Computed values

Calculations on a C atom (in C5H5MgO3; bonded to H and 2 C; C-C 1.34 to 1.47 Å) of the adsorbed product of the step O-Mg(C5H5)* + O3 → O-Mg(C5H5O3)* (earlier: MgCp2 binds at O-H and loses Cp as CpH) on α-cristobalite SiO2(101) with 4.9 single silanols per nm² (coverage 0.61 per nm²) with HSE06 ΔSCF on r2SCAN+rVV10 geometries (remark: not checked against measurements; the product may have lower forms) yield a shift in carbon 1s binding energy from that of carbon bonded to H, 2 C and Mg in gaseous bis(cyclopentadienyl)magnesium of -0.47 eV. Calculations on a C atom (bonded to H and 2 C; one of 3 alike) of intact adsorbed HfCp(NMe2)3 on hydroxyl-covered monoclinic HfO₂(001) with a bridging OH density of 7.6 × 10¹⁴ cm⁻² (at a coverage of 0.95/nm²) with PBEsol ΔSCF on r2SCAN+rVV10 geometries (remark: not checked against measurements; partly dissociated, with a bond stretched by over 18%; at best metastable, as a reacted form is lower) yield a C 1s core-level shift (CLS) referenced to the C atom with H, 2 C and Hf neighbors in an isolated HfCp(NMe2)3 molecule of -1.49 eV.